Task: estimate the DFT (LDA) result for ordered Hf0.5Zr0.5MoS4 [Pm] (remark: doubtful: it includes the strain energy of another functional's geometry).
Answer: energy of mixing ΔE_mix (reference states: ZrMoS4 and HfMoS4, both in space group R3m) -0.086 meV per atom

Task: estimate the PET-OMat-S (machine-learned potential) result for a two-dimensional crystal of GaIn2S3 (remark: doubtful: the cell and its end members may not have kept one structure).
Answer: mixing energy relative to isostructural InS and GaS sheets 6.575 meV per atom

Task: estimate the DFT-PBEsol result for the (110) surface of fluorite-type CoSi2 [Fm-3m] (5.6 Å film).
Answer: average nearest-neighbor distance ⟨d_NN⟩ 2.276 Å, geometric slab thickness excluding atomic radii 3.764 Å and shortest nearest-neighbor distance 2.262 Å

Task: estimate the vdW-DF-cx result for CsCl-type RuTi(110) surface (8.6 Å film) (remark: doubtful: it includes the strain energy of another functional's geometry).
Answer: specific surface energy 3.02 J m⁻²